{"compound": "Pb3Cd2S3F4 (102)", "space_group": "C2, No. 5", "method": "r2SCAN", "valence band maximum below the vacuum level [eV]": 5.7}
{"compound": "NdMg2SbO6 (2-1-16)", "space_group": "R-3, No. 148", "method": "r2SCAN", "remark": "4f levels left out", "valence band maximum below the vacuum level [eV]": 5.4}
{"compound": "Mg5Zn2O7 (110)", "space_group": "Cmc21, No. 36", "method": "r2SCAN", "valence band maximum below the vacuum level [eV]": 6.0}
{"compound": "rhombohedral Sb2Te3 (0001)", "space_group": "R-3m, No. 166", "method": "r2SCAN+rVV10", "valence band maximum below the vacuum level [eV]": 4.9}
{"compound": "KBaWN3 (010)", "space_group": "Cmce, No. 64", "method": "r2SCAN", "valence band maximum below the vacuum level [eV]": 2.9}
{"compound": "Ba3Y2MoO9 (010)", "space_group": "Immm, No. 71", "method": "r2SCAN", "valence band maximum below the vacuum level [eV]": 3.5}
{"compound": "Y2(CN2)3 (01-12)", "space_group": "R-3c, No. 167", "method": "r2SCAN", "valence band maximum below the vacuum level [eV]": 6.2}
{"compound": "GeSi", "space_group": "P21", "system": "(001) surface", "method": "r2SCAN", "valence band maximum below the vacuum level [eV]": 5.0}
{"compound": "Mg2PN3", "space_group": "Cmc21", "system": "(100) surface", "method": "r2SCAN", "valence band maximum below the vacuum level [eV]": 3.8}
{"compound": "LiCuO2 (100)", "space_group": "P21/m, No. 11", "method": "r2SCAN+U+rVV10", "valence band maximum below the vacuum level [eV]": 6.6}
{"compound": "Cs3PS4 (111)", "space_group": "Pnma, No. 62", "method": "r2SCAN", "valence band maximum below the vacuum level [eV]": 4.0}
{"compound": "ScVO3 (111)", "space_group": "Ibca, No. 73", "method": "r2SCAN", "valence band maximum below the vacuum level [eV]": 3.9}
{"compound": "Al4BiSb3 (102)", "space_group": "I-42m, No. 121", "method": "r2SCAN+rVV10", "valence band maximum below the vacuum level [eV]": 4.9}
{"compound": "Cs2NdCl5", "space_group": "Pnma", "system": "(001) surface", "method": "r2SCAN+rVV10", "remark": "4f levels left out", "valence band maximum below the vacuum level [eV]": 6.8}
{"compound": "Ga2Ge2O7 (11-1)", "space_group": "C2/c, No. 15", "method": "r2SCAN", "valence band maximum below the vacuum level [eV]": 8.2}
{"compound": "LuSBr (001)", "space_group": "Pmmn, No. 59", "method": "r2SCAN", "valence band maximum below the vacuum level [eV]": 7.1}